Simulation summary

| compound | symmetry | system | functional | remark | substitution energy E_sub [eV] |
|---|---|---|---|---|---|
| IrIn8O8 | I4/mmm | Ge substituting for In (site 2 of 2), 1 in 16 | PBEsol | doubtful | -0.76 |
| PtSi3As2 | #1 | point defect Ge_Si (site 1 of 6), 1 out of 18 | LDA | doubtful: it includes the strain energy of another functional's geometry | 0.25 |
| Ti4GaN2 | Cmcm | Cd substituting for Ga, 1 in 6 | SevenNet-0 (machine-learned potential) | - | 1.55 |
| LiAlMo2O8 | P-1 | Ta substituting for Mo (site 1 of 2), 1 in 8 | HSE06 | - | -0.46 |
| Hf6VAs2 | P31m | Nb substituting for Hf (12-fold site), 1 in 18 | PBEsol | - | 0.01 |
| β1-Cu3Al | - | point defect Ru_Cu (next to 4 Al and 4 Cu), 1 out of 24 | r²SCAN | doubtful | -0.23 |
| HfZrGe2As2 | P4mm | Si substituting for As (5-fold site), 1 in 8 | HSE06 | - | 1.52 |
| Co2PtTe4 | I41/amd | Se substituting for Te, 1 in 16 | PBEsol | - | 0.00 |